Crystal	Space group	Functional	Refractive index at long wavelengths	Electronic permittivity	Refractive index at 589 nm	Birefringence at long wavelengths	Birefringence at 589 nm	Abbe number
monoclinic AlFeNa$_{2}$O$_{12}$Si$_{4}$	C2	r2SCAN+U shifted to the HSE06 gap	1.68	2.84	1.71	0.018	0.022	43
monoclinic C$_{4}$H$_{5}$N$_{3}$O$_{2}$	P2$_{1}$/c	r2SCAN+rVV10 shifted to the HSE06 gap	1.66	2.76	1.69	0.348	0.376	35